According to DFT-r2SCAN, Zr2Te3 (space group R-3) has a shear modulus of 36 GPa and a Young's modulus of 89 GPa.